α-Al2O3(0001), hydroxylated, 15.3 bridging OH groups/nm², reaction O-H* + O-GaMe2* → (O)2GaMe* + CH4 (later ligand exchange; following O-H* + GaMe3 → O-GaMe2* + CH4; the grafted Ga is bonded to one O and one OH of the surface), 1.37 nm² cell; r2SCAN+rVV10 (remark: this method missed its lab check on barriers); activation energy Ea: 1.31 eV; Ea,rev (from adsorbed products): 1.87 eV
wurtzite GaN alloyed with Mg and Ta at 25% and 12.5% of the cation sites, respectively, stress-free, one quasi-random Ga30Mg12Ta6N48 cell, uniform polarization reversal through the layered hexagonal structure; HSE06 on r2SCAN+rVV10 geometries; computed band gap (at the transition state): 2.3 eV
attack of aqueous F⁻, accompanied by NH4⁺, that breaks the Si–Si bond of the Si cluster model SiH(SiH3)2-SiH3, 3 further explicit waters, etchant at 1 mol/L, its parts already together, an alternative to the lowest path found, associative path; ωB97M-V/C-PCM//B3LYP-D4 (remark: this method missed its lab check; rough, as a constrained structure stands in for a saddle); Gibbs free energy barrier at 25 °C (largest rise from the reactants or any preceding minimum): 119.4 kJ/mol
isolated system of one neutral iron atom and one neutral barium atom, lowest electronic state found, relative to the separate atoms; scalar-relativistic MP2 (remark: not checked against measurements); interatomic potential at 0.4 Å: 4192.3 eV; interatomic potential at 0.45 Å: 2983.1 eV; interatomic potential at 0.5 Å: 2126.0 eV; interatomic potential at 0.6 Å: 1148.1 eV; interatomic potential at 0.7 Å: 671.4 eV; interatomic potential at 0.8 Å: 404.0 eV
P63mc GaN containing 2.7×10²¹ cm⁻³ of Ge_Ga substitutional defects (6.25% of Ga sites), periodic array of neutral dopants, at the undoped r2SCAN lattice, no spin-orbit coupling; HSE06 on r2SCAN geometries (remark: this method missed its lab check); ΔEBM (pristine host, rigid-band model, equal electron density): 2.235 eV; optical effective mass of the undoped host in the rigid-band approximation at the same electron concentration: 0.613 m_e; unscreened intraband plasma energy ħω_p of the dopant-free host with the Fermi level rigidly shifted to the same electron density: 2.49 eV
Cu substituting for Si at the coincidence interface of tetragonal MoSi2(110) with Ti-terminated TiN(111), substituting on the most compressed Si site, one solute atom per 0.71 nm², matched at 4:9 surface cells, rotated by 0.1°, TiN strained by 0.9% and 0.6%; r2SCAN (remark: not checked against measurements; an idealized interface, with no sites tried inside the TiN); energy change on moving the solute from a substitutional site in bulk MoSi2 to the segregation site: -0.66 eV
LaF3(0001), ligand transfer F* + SiCl4 → Cl* + SiFCl3, which hands Cl to a top La atom (originally bonded to 9 F; already with 2 Cl in place of as many F), 1.33 nm² cell; HSE06-D3(BJ)//r2SCAN+rVV10 (remark: r2SCAN+rVV10 missed its lab check on barriers; a higher saddle may lie on the way; other bonds change too); activation energy from the adsorbed state: 0.59 eV; energy of the transition state relative to the isolated reactants: -0.17 eV; reverse activation barrier relative to the adsorbed products: 1.22 eV; Ea,overall (largest rise from any state to a later one, incl. desorption): 0.75 eV
interstitial B at the metastable form of the coincidence interface of Si-terminated NiSi2(111) with O-terminated α-quartz SiO2(0001), most stable interstitial site, one solute atom per 0.88 nm², matched at 7:4 surface cells, rotated by 19.1°, SiO2 strained by 2.4% and 2.4%; r2SCAN (remark: not checked against measurements; an idealized interface, with no sites tried inside the SiO2; the partner has distorted; the clean interface may be only metastable); segregation energy relative to an interstitial site in bulk NiSi2 (negative = favourable): -3.41 eV
reaction of adsorbed cyclo[CH(O)CHCHCHCHCH] with adsorbed O to adsorbed cyclo[CCHCH(O)CHCHCH] and OH on Ru(0001); harmonic transition-state theory on r2SCAN+rVV10//rev-vdW-DF2 (remark: the same calculation in rev-vdW-DF2 missed its lab check on barriers); base-10 logarithm of the per-site forward rate constant in s⁻¹ at 200 °C and unit coverages: -5.4; base-10 logarithm of the per-site forward rate constant in s⁻¹ at 300 °C and unit coverages: -2.2; base-10 logarithm of the per-site forward rate constant in s⁻¹ at 400 °C and unit coverages: 0.1; log10 of the reverse reaction rate per site in s⁻¹ at unit coverages and 300 °C: 6.5
2H-MoS2 [P63/mmc], Co on Mo's site; r2SCAN+rVV10 (remark: this charge state isn't settled); net atomic charge of Co from Bader analysis, defect charge state +1: 0.70 e; net atomic charge of Co from Bader analysis, defect charge state -1: 0.81 e
(101) surface of α-cristobalite SiO2 with 4.9 Q³ silanols/nm², band of the Si-O stretch of OH bonded to Si (mixed with the motion of the slab's own bonds; bend of OH bonded to Si; 2 modes per cell) at the reacting site after the step O-H* + SiH2I2 → O-SiH2I* + HI, 1.6 nm² cell; PBEsol (remark: the product may have lower forms); average bond length for the stretching mode: 1.635 angstrom
C2H4_ad → 2 CH2_ad on Al/Sc-terminated Al3Sc(111); harmonic transition-state theory on optB88-vdW//rev-vdW-DF2 (remark: the same calculation in rev-vdW-DF2 missed its lab check on barriers); 200 °C forward rate constant, log10(k/s⁻¹): 0.5; 300 °C forward rate constant, log10(k/s⁻¹): 2.9; 400 °C forward rate constant, log10(k/s⁻¹): 4.5; log10 of the reverse reaction rate per site in s⁻¹ at unit coverages and 300 °C: -3.1; log10 of the reaction probability per gas-surface collision at 300 °C: -5.6
aqueous cleavage of the Si-O bond of Si(CH3)(OCH3)(CH2OC(O)(C(CH3)(=CH2)))-OCH3 by acid hydrolysis with H3O⁺, 3 further explicit waters, etchant at 1 mol/L, associative path; ωB97M-V/SMD//B3LYP-D4 (remark: this method missed its lab check; probably too high, as the hydronium must stay beside the bond); Gibbs free energy of the reactant complex relative to the separated reactants at 25 °C: 22.6 kJ/mol; Gibbs energy of activation for TS1 measured from the separated reactants (Si-O formation and H transfer, 25 °C): 62.6 kJ/mol; free energy of the adduct intermediate relative to the isolated reactants at 25 °C: 60.0 kJ/mol; Gibbs free energy of TS2 (Si–O bond cleavage with H transfer) relative to the separated reactants at 25 °C: 64.3 kJ/mol; free energy of the product complex with respect to the isolated reactants at 25 °C: 26.0 kJ/mol
atomic Si adsorbed on Si/Ti-terminated C54-TiSi2(131) (axes a < b < c); RPBE//rev-vdW-DF2 (remark: the same calculation in rev-vdW-DF2 missed its lab check); energy of formation from SiH4(g) and H2(g): -0.61 eV
bare TiN(100), ordered monolayer of the phosphonic acid C6H7O3P (R-PO(OH)2 → RPO3* + H2, R = phenyl), 3.74 molecules per nm², 1 per cell; rev-vdW-DF2 (remark: this kind of calculation missed its lab check); film thickness from the topmost atom of the uncoated substrate to the topmost atom of the monolayer, ignoring hydrogen: 7.0 angstrom
a-In–Ga–Zn–O with cation ratio In:Ga:Zn = 1:3:2, O atom (bonded to 2 Ga and 1 Zn; 3.84 Å from the defect) at interstitial H (charge -1; as H on metal; nearest metals Zn at 1.8 Å, In at 1.8 Å, Ga at 2.6 Å, Zn at 2.9 Å and Zn at 3.0 Å); LAK on r2SCAN geometries (remark: such values missed their lab check; a learned potential made the glass; usually not the lowest form at this charge); ¹⁷O QCC (C_Q): 5.17 MHz